We ran r2SCAN on HfRh2Si (space group Cmcm) and found that its volume is 15.1 Å³/atom.
When the (001) surface plane of Bi2WO10Te2 (space group C2/c) is calculated with r2SCAN+rVV10, the IE (semilocal DFT) is 6.77 eV and the electron affinity χ from a semilocal functional is 3.60 eV.
Experiment gives BeSiN2 (Pna21) a density of 3.24 g/cm³ (298 K, X-ray). We ran HSE06 on orthorhombic beryllium silicon nitride (space group Pna2_1) and found that its calculated minimum direct band gap is 6.66 eV, its density is 3.26 g/cm3 and its formation energy with respect to competing phases is -140 meV/atom.
When Er4P3Te (space group P6_3/mmc) is calculated with r2SCAN, the volume is 23.4 Å³/atom.